Within r²SCAN, Cl substituting for Mo at the coincidence interface of tetragonal MoSi2(110) with TiN(001) (one solute atom per 1.06 nm², matched at 6:12 surface cells, rotated by 1.7°, TiN strained by 2.7% and -3.8%) (remark: not checked against measurements; an idealized interface, with no sites tried inside the TiN; a lower, rearranged form on a fracture surface isn't counted) is found to have a free-surface segregation energy from a substitutional site in bulk MoSi2 (negative if bound) (solute on the MoSi2 fracture surface) of -6.70 eV.
tetragonal MoSi2(110) ∥ 3C-SiC(111) (Si-terminated) coincidence interface with Al on an Mo site (one solute atom per 0.71 nm², matched at 4:9 surface cells, rotated by 0.1°, SiC strained by -2% and -2.3%) was studied in r²SCAN (remark: not checked against measurements; an idealized interface, with no sites tried inside the SiC; includes a transfer of charge that parted faces wouldn't have), where its free-surface segregation energy from a substitutional site in bulk MoSi2 (negative if bound) (solute on the SiC fracture surface) equals -3.34 eV.